Calculations on a vacancy of Ga in beta-Ga2O3 [C2/m] (charge +1, spin 1, on the Ga site with 4 O at a mean 1.84 Å, about C1 symmetry, nucleus: Ga with 6 O at 1.91 to 2.17 Å, 8.55 Å from the atom with the most spin) with hybrid DFT (HSE06) (remark: a lower, rearranged state exists; the state is in doubt; the isotropic part lacks core polarization) yield a gallium-69 contact hyperfine constant of -10.7 MHz and an axial hyperfine coupling constant b of ⁶⁹Ga (with A∥ = a + 2b) of 0.66 MHz.
Calculations on the reaction Al(CH3COO)* + F* + CH3COOH(g) → Al(CH3COO)2* + HF(g) at a top Al atom (originally bonded to 3 O and 3 F) on fluorinated α-Al2O3 (0001) surface with an F coverage of 15.3 nm⁻² (surface unit cell of 1.37 nm²) with r2SCAN+rVV10 (remark: not checked against measurements) yield a reaction energy for uptake of the ligand of 0.73 eV.
Calculations on a Cl atom (in Cl4Ta; bonded to Ta) of the adsorbed product of the step O-H* + TaCl5 → O-TaCl4* + HCl on ZrO2(-111) (monoclinic, hydroxylated, bridging OH at 4.5 nm⁻²) (adsorbed at an areal density of 0.75/nm²) with HSE06 ΔSCF on r2SCAN+rVV10 geometries (remark: not checked against measurements; the product may have lower forms) yield a Cl 2p3/2 CLS relative to gas-phase TaCl5 (Cl bonded to Ta, averaged over 5 atoms) of -2.83 eV.
With r2SCAN on r2SCAN+rVV10 geometries, we obtain for a Ga atom (bonded to 3 Cl, and to Rh of the surface) of intact adsorbed GaCl3 on uncovered (111) face of rhodium (adsorbed at an areal density of 1.01/nm²) (remark: at best metastable, as a reacted form is lower) an atoms-in-molecules (AIM) charge on Ga in the ground state of 1.24 e, a q_Bader(Ga) with the core hole (hole charge included) of 1.31 e and a Bader electrons gained by the adsorbate upon core-hole creation (overestimates the charge transfer) of 0.87.
With rev-vdW-DF2, we obtain for the surface reaction SiH2I2* → SiH2I* + I* on silicon-terminated NiSi2(111) precovered with 1.7 PF3/nm² (1.15 nm² surface supercell) (remark: this method missed its lab check on clean surfaces' barriers; only an estimate, as no saddle converged; it binds differently on the clean surface) a transition-state energy relative to that on the clean surface, both referenced to the gas phase of -0.17 eV.
With HSE06 + one-dimensional multiphonon theory, we obtain for Ru on Ti's site in tetragonal SrTiO3 [I4/mcm] (net spin 3 μB at charge +1 and 2 μB at charge 0) (remark: the carrier changes its orbital on the way; depends on the cell's size; may include a distortion of the host itself; from an extrapolated curve; other routes probably dominate; such values missed their lab check badly, and real capture can be far faster) a direct non-radiative multiphonon capture cross-section for electrons at 300 K, defect initially in charge state +1 of 6.6e-16 cm², a direct non-radiative multiphonon capture cross-section for electrons at 150 K, defect initially in charge state +1 of 7.5e-16 cm², a direct non-radiative multiphonon capture cross-section for electrons at 450 K, defect initially in charge state +1 of 7.1e-16 cm², an electron capture coefficient C_n at 300 K by direct multiphonon capture, initial charge state +1 of 7.6e-09 cm³/s and an E_σ for electron capture near 300 K, initial charge state q = +1 of 0.00 eV.
Calculations on a C atom (in C8H25HfN4; bonded to 3 H and N; one of 8 alike) of reacted Hf(NMe2)4 (turned into C8H25HfN4 (with H from the slab, on N and O)) on aminated monoclinic HfO2(001) slab with 3.8 NH2 and 3.8 OH per nm², both in bridge sites (adsorbed at an areal density of 0.95/nm²) with r2SCAN on r2SCAN+rVV10 geometries (remark: the surface is metastable, as it has a lower form; other products may be lower) yield an atoms-in-molecules (AIM) charge on C in the ground state of 0.37 e, a q_Bader(C) with the core hole (hole charge included) of -0.77 e, a Bader electrons gained by the adsorbate upon core-hole creation (overestimates the charge transfer) of 0.13 and an initial-state ΔBE(C 1s) range across like atoms (max − min) of 0.62 eV.
With r2SCAN+rVV10, we obtain for a single Cl adatom on bare Si(100), with buckled dimers (p(2×2)) (remark: this method missed its lab check on barriers) a lowest hopping diffusion barrier of 1.273 eV and an activation energy for adatom hopping in the second easiest direction of 1.429 eV.
With CCSD(T)//ωB97X-D3(BJ), we obtain for the gas-phase dissociation Mg(EtCp)F → MgF + EtCp (remark: not checked against measurements) a bond dissociation energy at 0 K of 3.53 eV.
Calculations on an O atom (bonded to 4 Hf at 2.08 to 2.50 Å; 2.6 Å from the defect's centre; 3.7 Å into the amorphous HfO2 from the electrode's outer plane) at interstitial O (1.4 Å outside the electrode's outer plane) in a stack of W(110)/a-HfO2/W(110) stack with 6.2 extra O atoms per nm² with PBEsol ΔSCF on r2SCAN geometries (remark: atoms' shifts narrowly missed their lab check; one small model of the interface; the stack has a lower, rebuilt form) yield an O 1s chemical shift relative to the same atom in the absence of the defect of 0.03 eV, an O 1s chemical shift due to initial-state effects, relative to the same atom in the defect-free system of -0.07 eV and a final-state (screening) contribution to the O 1s binding energy shift relative to the same atom in the defect-free structure of 0.10 eV.
Calculations on a perovskite superlattice with CaTiO3 and CaHfO3 layered parallel to the (111) plane (alternating slabs of 3 and 1 cation planes, no applied stress, P21/c, pseudocubic basis (a ≤ b ≤ c)) with r2SCAN+rVV10 (remark: this method missed its lab check) yield a soft-mode frequency ω_s in the a direction of 130 cm-1, a soft-mode frequency ω_s in the b direction of 108 cm-1, a soft phonon frequency for polarization along c of 108 cm-1, a ratio of the soft-mode dielectric strength to the ionic permittivity along a of 0.30, a soft-mode share of the b-axis lattice permittivity of 0.33 and a soft-mode fraction of the ionic dielectric constant along c of 0.33.
With HSE06 + transition-state theory with a kT/h prefactor, we obtain for Si dangling bond with two Si and one O back bonds near the Si(001)/HfSiO4 interface (0.7 Å into the Si from interface 1, the upper (001) face of Si against HfSiO4, total charge 0, reaction: Si-H + HF → Si-F + H2) (remark: one path at one site in one model; not checked against measurements) a log10 of the ZPE-corrected forward rate constant in s⁻¹ at 125 °C of 6.5, a log10 of the ZPE-corrected forward rate constant in s⁻¹ at 400 °C of 9.4, a log10 of the ZPE-corrected reverse rate constant in s⁻¹ at 125 °C of -7.3 and a log10 of the ZPE-corrected reverse rate constant in s⁻¹ at 400 °C of 1.2.
With RPBE, we obtain for an O vacancy near the interface of SiO2 on relaxed Si0.25Ge0.75(001) (1.4 Å into the amorphous SiO2 from interface 1, total charge 0, reaction: Si-Si + H2 → Si-H + H-Si) (remark: one path at one site in one model; the products have a lower arrangement; not checked against measurements) a reverse activation energy of 1.74 eV.
With HSE06 ΔSCF on r2SCAN geometries, we obtain for the O atom (of those within 4 Å) whose 1s level changes most at an O vacancy holding one H (charge -1; with two electrons trapped on metals) in amorphous InGaO_x (In/Ga = 3/1) (remark: not checked against measurements; a learned potential made the glass; most sites may ionize in a larger cell; some sites aren't minima in HSE06; some sites include a lasting rearrangement of the glass; most sites are probably less stable than at charge +1) a 1σ spread of the O 1s core-level binding-energy shift over 18 sites of 0.43 eV.
Calculations on Cl occupying the oxygen site in amorphous 3:1:1 In-Ga-Zn oxide (at an O site with original bond lengths of 1.85 and 1.95 Å (Ga–O) and 2.16 Å (In–O)) with HISS (remark: a learned potential made the glass; not checked against measurements; one site in one model) yield a Fermi level, counted upwards from the conduction band minimum, at which the ion takes two electrons and parts into a neutral O vacancy and a distant ion (charge +1) of 0.97 eV.
Calculations on the oxidative addition Rh(CH2CHCH2)(CO)(g) + SiHCl3(g) → RhH(CH2CHCH2)(SiCl3)(CO)(g) with r2SCAN-D4//ωB97X-D3(BJ) (remark: the same calculation in ωB97M-V missed its lab check on transition metals' reaction enthalpies; the bond is only partly broken in the product) yield a heat of reaction ΔH at 298 K of -167.6 kJ mol⁻¹.
Calculations on few-layer WS2 (5 layers, AbA CaC AcA CaC AbA stacking order) (stacking written from the bottom layer up, anion sites capitalized) with rev-vdW-DF2 (remark: not checked against measurements; this method probably binds layers somewhat too strongly) yield an interlayer binding energy per van der Waals gap of 22.70 meV Å⁻².
With r2SCAN+rVV10, we obtain for an unsupported (101) nanosheet comprising 6 cationic layers of t-Hf0.5Zr0.5O2 (P42/nmc) (indexed on a 3.6 × 3.6 × 5.2 Å cell, Hf and Zr in alternate planes, with 2 H2O taken up on each face, doped with 2 La for Hf and 1 O vacancy per 45 Å² cell, dopants in the middle layers) (remark: not checked against measurements; the doped film is only metastable; sensitive to the arrangement of H; its sign can depend on which middle layer the dopants took) a doping-induced shift in the vacuum-level offset (high-E_vac side minus low-E_vac side, as assigned before doping) of -0.04 eV.
With HISS, we obtain for a Si vacancy near the interface of Al2O3 on 4H-SiC(0001) (3.3 Å into the 4H-SiC from interface 1, the Si face, (0001), of 4H-SiC against Al2O3, at a site bonded to 4 C) (remark: one site in one model; the defect moves or rebonds away from this site; the same calculation in HSE06 missed its lab check) an effective Hubbard correlation energy U of the defect at charge +1 of 0.86 eV, an effective Hubbard correlation energy U of the defect at charge 0 of -0.42 eV and an effective Hubbard correlation energy U of the defect at charge -1 of 0.69 eV.
Calculations on InN [P63mc, no. 186] (hexagonal wurtzite, tensile loading parallel to [10-10], cell otherwise free to deform) with DFT (r2SCAN) yield a small-strain Young's modulus of 158 GPa.
Calculations on a Ru interstitial defect (Ru_i) in BiSbTe3 [P2/m, no. 10] (ordered alloy) with r2SCAN+rVV10 with HSE06 band edges (remark: a lower state may be missing; a charge may not be stable; this method missed its lab check) yield a lowest value of q among the stable charge states of -2 e.
With rev-vdW-DF2//r2SCAN+rVV10, we obtain for the etch step *AlBr + HBr(g) → *AlBr-Br + H (on 1 N), where Br is shared with Al (HBr splitting its H-Br bond; once the site has reacted with 1 HBr) on pristine AlN(10-10) (0.93 nm² supercell) (remark: not checked against measurements; a barrierless path may exist; the molecule first splits at other atoms) a kinetic barrier relative to an intermediate state of 0.19 eV and a TS energy relative to isolated reactants of -0.70 eV.
Calculations on Na on Nb's site in ferroelectric LiNbO3 [R3c] with DD-RSH-CAM (remark: the carriers may be the host's own; a charge may not be stable) yield a most positive stable charge of 4 e.
Calculations on an O atom (in C4H13N2OTi; bonded to H and Ti; accepting an H bond from O) of the adsorbed product of the step O-Ti(NMe2)3* + H2O → O-Ti(NMe2)2(OH)* + HNMe2 (earlier: Ti(NMe2)4 binds at O-H and loses NMe2 as HNMe2) on La2O3(0001) (hexagonal, hydroxylated, 10.0 OH/nm²) (adsorbed at an areal density of 0.83/nm²) with r2SCAN ΔSCF on r2SCAN+rVV10 geometries (remark: its lab check passed, but had no case like this; one of several forms of this termination; the surface is metastable, as it has a lower form; the product may have lower forms; a little less sure, as it converged slowly) yield an O 1s core ionization energy (relative to the vacuum level of the surface with no adsorbate, calibrated using one experimental peak) of 534.91 eV.